formula	symmetry	case	functional	remark	E_form [eV per atom]	observed
IrWO4	I41md	-	r²SCAN	-	-1.49	-
Mg2SnTe4	I-42m	-	GGA-PBEsol	-	-0.46	-
C6Br4F8N2O6	P-1	-	vdW-DF	doubtful: it includes the strain energy of another functional's geometry	-0.67	-
HfZr3Se6Te2	P3m1	-	rev-vdW-DF2	-	-1.23	-
Ag6CdGa	P4/mmm	-	r²SCAN	-	-0.02	-
Mo2IrO6	P-3m1	-	r²SCAN+rVV10	not the ground state; doubtful: it includes the strain energy of another functional's geometry	-1.55	-
Sc2PtPdGa2	P-6m2	-	SevenNet-l3i5 (machine-learned potential)	-	-0.93	-
FeCu4S5	I-4	-	BEEF-vdW	-	-0.30	-
NiAg8	I4/mmm	-	BEEF-vdW	-	0.08	-
CaB6	Pm-3m	-	LDA	-	-0.40	formation enthalpy -28.6 kcal/mol, or -0.177 eV/atom (298 K)
Hg6S2SeTe3	P3m1	-	OFR2	doubtful: it includes the strain energy of another functional's geometry	-0.16	-
MnFe3Te4	P-42m	-	GGA-PBEsol	-	0.10	-
Zr2TiNi2Si3	Cmc21	-	MACE-MPA-0 (machine-learned potential)	-	-0.87	-
Ti3Ni4	I4/mmm	-	OFR2	doubtful: it includes the strain energy of another functional's geometry	-0.35	-
Sc2Hf2Pd9Pt3	C2/m	-	WC	doubtful: it includes the strain energy of another functional's geometry	-0.97	-
Hf3ZrSb4O2	Amm2	-	r²SCAN	-	-1.21	-
Ni3Pt5Si4	I-42m	I-42m ordered phase, 75% dissimilar pairs	r²SCAN	-	-0.65	-
Li2Ta2Se3S	P3m1	-	r²SCAN	-	-1.22	-
Ru3Pt	I4/mmm	-	PET-OMat-S (machine-learned potential)	-	0.06	-
Ba2Sc2O5	P4/mmm	-	MACE-MPA-0 (machine-learned potential)	-	-3.24	-
Ag2GeS2Te	Cmc21	-	HSE	-	-0.24	-
BaMoSe4	I41/a	-	LDA	doubtful: it includes the strain energy of another functional's geometry	-0.73	-
SrZnS2O8	P-3	-	LDA	doubtful: it includes the strain energy of another functional's geometry	-2.16	-
TiPtS4	P2/m	-	PET-OMat-S (machine-learned potential)	doubtful: it includes the strain energy of another functional's geometry	-0.75	-